First-principles data

PBE gives a (0001) thin film of La (~9 Å thick, outermost La replaced by Sm) a calculated energy gap of 0.00 eV.